Calculated properties

crystal, space group, theory, result
rubidium neptunium chloride RbNpCl5, "C2/c, No. 15", r2SCAN+rVV10 shifted to the HSE06 gap, static refractive index n(0) 1.75; electronic dielectric constant 3.06; n(589 nm) 1.78; birefringence Δn at long wavelengths 0.081; birefringence at 589 nm 0.092; Abbe value 30
cesium manganese fluoride Cs2MnF5, "P4/mmm, No. 123", r2SCAN+U shifted to the HSE06 gap, static refractive index n(0) 1.47; electronic dielectric constant 2.17; n(589 nm) 1.48; birefringence Δn at long wavelengths 0.036; birefringence at 589 nm 0.038; Abbe value 65
C14H10FN3O, "P-1, No. 2", r2SCAN+rVV10 shifted to the HSE06 gap, static refractive index n(0) 1.98; electronic dielectric constant 3.91; n(589 nm) 2.24; birefringence Δn at long wavelengths 0.885; birefringence at 589 nm 1.401; threshold energy for direct absorption of 1 per micrometer 2.50 eV
Sr2Ti6O11N2, Cm, r2SCAN shifted to the HSE06 gap, static refractive index n(0) 2.25; electronic dielectric constant 5.06; n(589 nm) 2.34; birefringence Δn at long wavelengths 0.180; birefringence at 589 nm 0.214; Abbe value 18